First-principles data

Q: What does vdW-DF3-opt1 give for a Bi3AgO4Br2(110) slab (space group Amm2) (3.9 Å thick)?
A: The ionization potential is 6.28 eV.

Q: What does PBEsol give for a BaLi4As2(10-11) slab (space group R-3m) (11.4 Å thick)?
A: The ionization potential is 3.07 eV.

Q: What does HISS give for a Cu2SrSe2(11-20) slab (space group P-3m1) (8.2 Å thick)?
A: The ionization potential is 4.63 eV.

Task: estimate the r2SCAN+D3(BJ) result for a sheet of TlOCl (space group Pmmn) (3 layers).
Answer: ionization potential 7.81 eV